Simulation summary

According to PET-OMat-S (machine-learned potential), ZnPdZrMg (F-43m, no. 216) has a minimum optical phonon frequency ω_min at the Γ point (imaginary modes negative) of 100.9 1/cm.
According to rVV10, ReMoS₄ (Pm, no. 6) has a minimum optical phonon frequency ω_min at the Γ point (imaginary modes negative) of 73.72 1/cm.
According to PBEsol, Ag2Cu3 (R-3m) has a minimum optical phonon frequency ω_min at the Γ point (imaginary modes negative) of 52.54 1/cm.
According to PBEsol, RaLi₂SiS₄ (I-42m, no. 121) has a minimum optical phonon frequency ω_min at the Γ point (imaginary modes negative) of 79.78 1/cm, a one-third of the trace of the high-frequency dielectric tensor of 4.720, a direction-averaged n(0) of 2.173 and an extraordinary minus ordinary refractive index of 0.019.
At the PET-OMat-S (machine-learned potential) level, NiTiSc (Pnma, no. 62) shows a minimum optical phonon frequency ω_min at the Γ point (imaginary modes negative) of 97.30 1/cm.
At the PBEsol level, BiGaNi₂Hf₂ (I-42d, no. 122) shows a minimum optical phonon frequency ω_min at the Γ point (imaginary modes negative) of 76.77 1/cm.
At the PBEsol level, Mo₃Hf₂Ge₄ (P2₁/c, no. 14) shows a minimum optical phonon frequency ω_min at the Γ point (imaginary modes negative) of 69.27 1/cm.
At the PBEsol level, Ga₄Sc₃Ge₂ (P-62m, no. 189) shows a minimum optical phonon frequency ω_min at the Γ point (imaginary modes negative) of 63.59 1/cm.
According to r2SCAN, Rh₃MnHf₄ (P4/mmm, no. 123) has a minimum optical phonon frequency ω_min at the Γ point (imaginary modes negative) of 53.02 1/cm.
According to PET-OMat-S+D3(BJ) (machine-learned potential), NiTiHfSi₂ (I-4m2, no. 119) has a minimum optical phonon frequency ω_min at the Γ point (imaginary modes negative) of 90.40 1/cm.
According to r2SCAN, In₄Au₅Co (Cm, no. 8) has a minimum optical phonon frequency ω_min at the Γ point (imaginary modes negative) of 16.54 1/cm.
At the PBEsol level, Bi₂CaF₈ (I4/mmm, no. 139) shows a minimum optical phonon frequency ω_min at the Γ point (imaginary modes negative) of 63.28 1/cm.
At the MACE-MPA-0 (machine-learned potential) level, Zn₂Rh₅Ti (I4/mmm, no. 139) shows a minimum optical phonon frequency ω_min at the Γ point (imaginary modes negative) of 111.6 1/cm.
According to PBEsol, W₂NbTa (Fm-3m, no. 225) has a minimum optical phonon frequency ω_min at the Γ point (imaginary modes negative) of 160.8 1/cm.
At the PBEsol level, Zn₅PtY₆ (Cmmm, no. 65) shows a minimum optical phonon frequency ω_min at the Γ point (imaginary modes negative) of 47.67 1/cm.
According to MACE-MPA-0 (machine-learned potential), Ni₇Pd₅ (C2/m, no. 12) has a minimum optical phonon frequency ω_min at the Γ point (imaginary modes negative) of 63.31 1/cm.